Simulation summary

MgZrRhZn (No. 216)
functional: r2SCAN meta-GGA
nearest-neighbour Mg–Rh distance: 2.80 Å
nearest-neighbour Mg–Zn distance: 2.80 Å
nearest-neighbour Zr–Rh distance: 2.80 Å

AuInTe2 (No. 2)
functional: r2SCAN+rVV10
nearest-neighbour Au–Te distance: 2.63 Å
nearest-neighbour In–Te distance: 2.80 Å

Y2CoPtAl4 (No. 38)
functional: r2SCAN meta-GGA
nearest-neighbour Co–Al distance: 2.43 Å
nearest-neighbour Pt–Al distance: 2.55 Å
nearest-neighbour Y–Co distance: 2.80 Å
nearest-neighbour Y–Pt distance: 2.88 Å

AgCu5F12 (No. 2)
functional: r2SCAN meta-GGA
nearest-neighbour Cu–F distance: 1.88 Å
nearest-neighbour Ag–F distance: 2.07 Å

C5H5CuIN3O2 (No. 14)
functional: r2SCAN+rVV10
nearest-neighbour Cu–I distance: 2.60 Å

Ba3YU2O9 (Cm)
functional: r2SCAN+U
nearest-neighbour U–O distance: 2.11 Å
nearest-neighbour Y–O distance: 2.22 Å
nearest-neighbour Ba–O distance: 2.72 Å

Ti6Fe7Al16 (No. 225)
functional: r2SCAN meta-GGA
nearest-neighbour Fe–Al distance: 2.43 Å
nearest-neighbour Ti–Al distance: 2.72 Å

LiBaScSe3 (No. 63)
functional: r2SCAN meta-GGA
nearest-neighbour Li–Se distance: 2.45 Å
nearest-neighbour Sc–Se distance: 2.72 Å
nearest-neighbour Ba–Se distance: 3.26 Å

RbPm(SeO4)2 (P-3)
functional: r2SCAN meta-GGA
nearest-neighbour Se–O distance: 1.61 Å
nearest-neighbour Pm–O distance: 2.33 Å
nearest-neighbour Rb–O distance: 3.23 Å

CrCo3Ni2 (No. 12)
functional: r2SCAN meta-GGA
NN Co–Co separation: 2.41 Å
NN Ni–Ni separation: 2.44 Å
nearest-neighbour Cr–Ni distance: 2.45 Å

LaRuIn5 (No. 123)
functional: r2SCAN meta-GGA
nearest-neighbour Ru–In distance: 2.77 Å
nearest-neighbour La–In distance: 3.32 Å

HfMnB4 (No. 191)
functional: r2SCAN meta-GGA
NN B–B separation: 1.78 Å
nearest-neighbour Mn–B distance: 2.33 Å
nearest-neighbour Hf–B distance: 2.48 Å

C16H15FN4O (No. 2)
functional: r2SCAN+rVV10
nearest-neighbour H–N distance: 1.01 Å
nearest-neighbour C–H distance: 1.08 Å
nearest-neighbour C–O distance: 1.23 Å
nearest-neighbour C–N distance: 1.31 Å
nearest-neighbour C–F distance: 1.36 Å
NN C–C separation: 1.38 Å

ScPd8Sn2 (No. 71)
functional: r2SCAN meta-GGA
nearest-neighbour Pd–Sn distance: 2.68 Å
nearest-neighbour Sc–Pd distance: 2.75 Å

Ag6Au2Al (C2/m)
functional: r2SCAN meta-GGA
nearest-neighbour Au–Al distance: 2.60 Å
NN Ag–Ag separation: 2.76 Å
nearest-neighbour Ag–Al distance: 2.78 Å

Zr2RhCu (No. 38)
functional: r2SCAN meta-GGA
nearest-neighbour Rh–Cu distance: 2.72 Å
nearest-neighbour Zr–Rh distance: 2.74 Å
nearest-neighbour Zr–Cu distance: 2.75 Å

Li4MnTiO6 (No. 5)
functional: r2SCAN+U
nearest-neighbour Mn–O distance: 1.90 Å
nearest-neighbour Ti–O distance: 1.95 Å
nearest-neighbour Li–O distance: 2.01 Å

Sr3Zn2 (P4/mbm)
functional: r2SCAN meta-GGA
NN Zn–Zn separation: 2.56 Å
nearest-neighbour Sr–Zn distance: 3.39 Å

Rb3LuF6 (No. 12)
functional: r2SCAN meta-GGA
nearest-neighbour Lu–F distance: 2.13 Å
nearest-neighbour Rb–F distance: 2.71 Å

SmAg2Ge2 (No. 139)
functional: r2SCAN meta-GGA
NN Ge–Ge separation: 2.41 Å
nearest-neighbour Ag–Ge distance: 2.64 Å
nearest-neighbour Sm–Ge distance: 3.23 Å

Ti6MnCo5 (Immm)
functional: r2SCAN meta-GGA
nearest-neighbour Ti–Mn distance: 2.56 Å
nearest-neighbour Ti–Co distance: 2.57 Å

Ba2Pt4Zn3Ga (No. 115)
functional: r2SCAN meta-GGA
nearest-neighbour Pt–Ga distance: 2.57 Å
nearest-neighbour Pt–Zn distance: 2.57 Å
nearest-neighbour Ba–Zn distance: 3.37 Å

KCaTaS4 (No. 11)
functional: r2SCAN+rVV10
nearest-neighbour Ta–S distance: 2.25 Å
nearest-neighbour Ca–S distance: 2.89 Å
nearest-neighbour K–S distance: 3.13 Å

K3Pb(HF2)F6 (No. 15)
functional: r2SCAN meta-GGA
nearest-neighbour H–F distance: 1.14 Å
nearest-neighbour Pb–F distance: 2.07 Å
nearest-neighbour K–F distance: 2.60 Å

Sr2Zn3Sn5 (No. 72)
functional: r2SCAN meta-GGA
nearest-neighbour Zn–Sn distance: 2.62 Å
nearest-neighbour Sr–Sn distance: 3.52 Å

ordered Sr0.5Ca1.5Ge (No. 26)
functional: r2SCAN meta-GGA
nearest-neighbour Ca–Ge distance: 2.98 Å
nearest-neighbour Sr–Ge distance: 3.23 Å

Lu5Au2Te2 (Cmce)
functional: r2SCAN+rVV10
nearest-neighbour Lu–Au distance: 2.88 Å
nearest-neighbour Lu–Te distance: 3.11 Å

PbAs4Te7 (No. 164)
functional: r2SCAN+rVV10
nearest-neighbour As–Te distance: 2.83 Å
nearest-neighbour Pb–Te distance: 3.19 Å

Sc2CoAgC (No. 123)
functional: r2SCAN meta-GGA
nearest-neighbour Co–C distance: 1.80 Å
nearest-neighbour Sc–C distance: 2.31 Å
nearest-neighbour Sc–Ag distance: 2.93 Å

C5H3Ag2N2O5V (No. 2)
functional: r2SCAN+rVV10
nearest-neighbour C–H distance: 1.08 Å
nearest-neighbour C–O distance: 1.25 Å
nearest-neighbour C–N distance: 1.33 Å
nearest-neighbour V–O distance: 1.61 Å
nearest-neighbour Ag–N distance: 2.26 Å
nearest-neighbour Ag–O distance: 2.26 Å

HfCoSi (Cmcm)
functional: r2SCAN meta-GGA
nearest-neighbour Co–Si distance: 2.31 Å
nearest-neighbour Hf–Si distance: 2.69 Å

Ba(ClO4)2·3H2O (P63/m)
functional: r2SCAN meta-GGA
nearest-neighbour H–O distance: 0.97 Å
nearest-neighbour Cl–O distance: 1.44 Å
nearest-neighbour Ba–O distance: 2.91 Å